KNa5H4F2 (Cm) by LDA => energy relative to the composition-weighted average of K3H2F and Na3H2F in their P-3m1 forms 20.48 meV per atom